TiHf2NbTe8 (space group P1) was studied in r²SCAN+D3(BJ), where its lattice constant a equals 3.838 Å, its lattice constant b equals 6.663 Å and its lattice constant c equals 13.98 Å.
Within PBEsol, AlS (space group Fm-3m) is found to have a bulk modulus of 78 GPa.
Within SevenNet-0 (machine-learned potential), Sr2TaNO3 (space group Cmcm, No. 63) is found to have a formation energy of -2.57 eV per atom.
SrNi2Ga2 intermetallic (space group P4/nmm, No. 129) was studied in r2SCAN, where its lattice constant a equals 4.253 Å, its lattice constant c equals 9.735 Å, its density equals 6.497 g/cm³, its mean distance to the nearest neighbour equals 2.582 Å and its shortest distance between two atoms equals 2.406 Å.
Within LDA, the Au(Nb) defect in A15 Nb3Sn (space group Pm-3n, No. 223) (on 1 of 24 sublattice sites) is found to have a density of states within about 0.4 eV of the Fermi level of 0.958 states/eV per atom.
Within r²SCAN+D3(BJ)-ATM, WZnAl2 (space group I-4m2) is found to have a density of states within about 0.4 eV of the Fermi level of 0.150 states/eV per atom.
Within r²SCAN+SOC, the Cu(Pd) defect in yttrium palladium zinc germanide YPdZnGe2 (space group I-4m2, No. 119) (on 1 of 5 sublattice sites) is found to have a substitution energy of 1.03 eV.
The (10-11) surface of calcium zinc antimonide CaZn2Sb2 (space group P-3m1, No. 164) (d_slab = 13.6 Å) was studied in LDA (remark: doubtful: it includes the strain energy of another functional's geometry), where its surface energy equals 0.43 J/m².
Within BLYP+D3(BJ), an ultrathin sheet of LaFI2 (space group P63/mmc, No. 194) (1-layer) is found to have a cleavage energy of 0.51 J/m².
The (001) surface of Nb4O5 (space group P42/nmc) (7.2 Å film) was studied in PBEsol+DMFT, where its largest lasting moment of a d shell in the paramagnet equals 0.069 μB, its largest instantaneous moment of a d shell equals 1.593 μB and its mass enhancement of the quasiparticles equals 1.112.
Within PET-OMAD-S (machine-learned potential), S substituting for N (4-fold site) in LaTaN2O (space group Fmm2) (1 in 12) is found to have a substitution energy of -0.14 eV.
Within r2SCAN, the Ga(Zn) defect in Nb3Ir4Zn intermetallic (space group P4/mmm, No. 123) (on 1 of 4 sublattice sites) is found to have a lattice constant a of 2.883 Å, a lattice constant c of 14.73 Å, a mean distance from the doped site to its 12 nearest neighbours of 2.715 Å and a change in volume per atom of 0.060 %.
The Sc(Ca) defect in calcium tungsten oxide Ca2WO5 (space group C2, No. 5) (on 1 of 8 sublattice sites) was studied in PBEsol, where its substitution energy equals -0.10 eV.
the hafnium titanium chromium silicide HfTi3Cr2Si4 (space group Amm2, No. 38) was studied in r2SCAN, where its density of states within about 0.4 eV of the Fermi level equals 0.507 states/eV per atom and its highest zone-centre vibration of the computed cell equals 502.5 cm⁻¹.
The (110) surface of lanthanum copper fluoride LaCu2F6 (space group C2/m, No. 12) (d_slab = 14.7 Å) was studied in HSE06, where its magnetic moment equals 0.11 μB per atom.
Within HSE06, the Bi(Te) defect in a sheet of TeSe2 (on 1 of 12 sublattice sites) (remark: doubtful: the cells may differ in a second way, such as a distortion that only some of them made, so their differences needn't come from the stated change) is found to have an ionization energy of 5.74 eV.
Within r2SCAN, the magnesium nickel oxide MgNiO3 (space group R-3, No. 148) is found to have a calculated band gap of 1.56 eV.
Within PBEsol, the neutral V(Al) defect (site 3 of 4) in indium gallium aluminum nitride In3GaAl4N8 (space group Cm, No. 8) (calculated in a cell of 32 atoms) (remark: doubtful: the cell isn't fully relaxed) is found to have a net spin moment of the cell of 2.438 μB and a largest spin moment on one atom of 0.505 μB.
Ba3Zn4Ga2 (space group C2/m) was studied in HSE06, where its density of states within about 0.4 eV of the Fermi level equals 0.718 states/eV per atom.
Br substituting for Se (6-fold site) in Sc2Se3 (space group R-3m) (1 in 21) was studied in r²SCAN+D3(BJ), where its lattice constant a equals 3.852 Å, its lattice constant c equals 28.09 Å, its mean distance from the doped site to its 6 nearest neighbours equals 2.974 Å and its change in volume per atom equals 0.362 %.
Fe2Au4Pd3 intermetallic (space group C2/m, No. 12) was studied in HSE03, where its volume equals 16.0 Å³ per atom.
Within vdW-DF2, the (110) surface of Nb4VMn5 (space group P4/mmm) (8.5 Å film) (remark: doubtful: it includes the strain energy of another functional's geometry) is found to have a surface energy of 2.11 J/m².
The neutral v(O) defect in quadruple perovskite AgCu3V4O12 (calculated in a cell of 40 atoms) was studied in HSE06 (remark: doubtful: the cells may be in different spin or electronic states, so their differences needn't come from the stated change), where its density of states within about 0.4 eV of the Fermi level equals 0.006 states/eV per atom.
The neutral Al(Ir) defect in IrCoNi2Al4 intermetallic (space group I4mm, No. 107) (32-atom cell, μ_i = μ_i(pure element)) was studied in HSE06 (remark: doubtful: it includes the strain energy of another functional's geometry), where its formation energy equals 2.66 eV.